First-principles data

1. ordered PbS₀.₃₇₅Se₀.₅Te₀.₁₂₅ (#123): PET-OMat-S (machine-learned potential) energy of formation -0.52 eV per atom